Computed values

The reaction O-H* + Ru(EtCp)2 → O-Ru(EtCp)* + EtCpH (Ru(EtCp)2 = bis(ethylcyclopentadienyl)ruthenium) at a full inhibitor layer of (dimethylamino)dimethyl(octyl)silane (bound by SiMe2(nOct)(NMe2) + H* → SiC10H23* + C2H7N; 0.7 per nm²) on methylated amorphous SiO₂ with 2.8 Si-CH₃/nm² and 1.4 OH/nm² (model of SiOCH) (1.45 nm² cell, gas at 10 Pa) was studied in transition-state theory on rev-vdW-DF2//r²SCAN+rVV10 (remark: not checked against measurements; one patch of a glass that a learned potential made; the slab may have a lower form; with estimated vibrations), where its log10(net TOF / s⁻¹) at 150 °C, without competing reactions equals -25.9, its log10(net TOF / s⁻¹) at 250 °C, without competing reactions equals -20.2 and its log10(net TOF / s⁻¹) at 350 °C, without competing reactions equals -16.3.

The reaction N-H* + MoO2Cl2 → N-MoO2Cl* + HCl at a full inhibitor layer of butanoic acid (bound by nPrCOOH + NH2* → C4H7O2* + NH3; 4.3 per nm²) on a-Si₃N₄ surface bearing 4.3 NH₂ groups and 4.3 NH groups per nm² (1.16 nm² cell, gas at 10 Pa) was studied in transition-state theory on optB88-vdW//r²SCAN+rVV10 (remark: not checked against measurements; its edge-sharing tetrahedra may be unusually reactive; one patch of a glass that a learned potential made; the slab has a lower form; with estimated vibrations), where its log10(net TOF / s⁻¹) at 250 °C, without competing reactions equals -5.2, its log10(net TOF / s⁻¹) at 400 °C, without competing reactions equals -4.1 and its log10(net TOF / s⁻¹) at 550 °C, without competing reactions equals -3.4.

Within transition-state theory on rev-vdW-DF2//r²SCAN+rVV10, the reaction HfCp(NMe2)3 → C11H22HfN3* + H* (by C-H scission; HfCp(NMe2)3 = (cyclopentadienyl)tris(dimethylamido)hafnium) on W(110) (clean surface) (1.13 nm² cell, gas at 10 Pa) (remark: this method missed its lab check on sticking probabilities; assumes that the H is carried off; crowded by its periodic images; the adsorbed molecule has a nearly broken bond) is found to have a log10(net TOF / s⁻¹) at 150 °C, without competing reactions of 1.2, a log10(net TOF / s⁻¹) at 250 °C, without competing reactions of 3.0, a log10(net TOF / s⁻¹) at 350 °C, without competing reactions of 3.8 and a log10(net TOF / s⁻¹) at 450 °C, without competing reactions of 4.0.

The reaction [C2H5O]* + MoO2Cl2 → Cl* + [C2H5O]MoO2Cl* at a full inhibitor layer of ethanol (bound by EtOH → C2H5O* + ½ H2; 5.7 per nm²), less one molecule per cell, on Ru(0001) (clean surface) (1.57 nm² cell, gas at 10 Pa) was studied in transition-state theory on optB88-vdW//r²SCAN+rVV10 (remark: not checked against measurements; the adsorbed precursor is ionized, so this holds only at about one per cell; the product can fall back, so it assumes a further step that takes 1 s; with estimated vibrations), where its log10(net TOF / s⁻¹) at 250 °C, without competing reactions equals 4.2, its log10(net TOF / s⁻¹) at 400 °C, without competing reactions equals 1.7 and its log10(net TOF / s⁻¹) at 550 °C, without competing reactions equals -1.0.

Within transition-state theory on ωB97M-V//r²SCAN+rVV10, the reaction [C4H10O3P]* + Ru(tmm)(CO)3 → [C4H10O3P]Ru(tmm)(CO)2* + CO (Ru(tmm)(CO)3 = tricarbonyl(trimethylenemethane)ruthenium) at a full inhibitor layer of butylphosphonic acid (bound by BuPO3H2 + OH* → PC4H10O3* + H2O; 5.4 per nm²), less one molecule per cell, on amorphous Al2O3 with 7.2 OH per nm² (1.11 nm² cell, gas at 10 Pa) (remark: not checked against measurements; one patch of a glass that a learned potential made; the reference layer relaxed to a lower form; the slab has a lower form; with estimated vibrations) is found to have a log10(net TOF / s⁻¹) at 150 °C, without competing reactions of -12.5, a log10(net TOF / s⁻¹) at 250 °C, without competing reactions of -10.4 and a log10(net TOF / s⁻¹) at 350 °C, without competing reactions of -9.0.

The reaction MoO2Cl* + H2 → MoHO2* + HCl on amorphous HfO2 with 6.7 OH per nm², carrying the product of O-H* + MoO2Cl2 → O-MoO2Cl* + HCl (1.19 nm² cell, gas at 10 Pa) was studied in transition-state theory on optB88-vdW//r²SCAN+rVV10 (remark: not checked against measurements; no saddle was found; one patch of a glass that a learned potential made), where its log10(net TOF / s⁻¹) at 150 °C, without competing reactions equals -12.5, its log10(net TOF / s⁻¹) at 250 °C, without competing reactions equals -9.5, its log10(net TOF / s⁻¹) at 350 °C, without competing reactions equals -7.4 and its log10(net TOF / s⁻¹) at 450 °C, without competing reactions equals -5.9.